First-principles data

When Co2Si (Pnma) is measured, the formation enthalpy is -27.6 kcal/mol (298 K, listed as formation energy). With LAK, we obtain for Co2Si in P63/mmc (remark: doubtful: it includes the strain energy of another functional's geometry) a formation energy of 0.0 eV per atom.
With DFT-r2SCAN, we obtain for La2FeCdO6 in R-3 a formation energy of -2.6 eV per atom.
Calculations on ordered Sn0.5Si0.5C in R3m, rhombohedral with r²SCAN+rVV10 yield a formation energy of 0.6 eV per atom.
With DFT-PBEsol, we obtain for Mo6 Ru7 in R-3m, rhombohedral a formation energy of 0.2 eV per atom.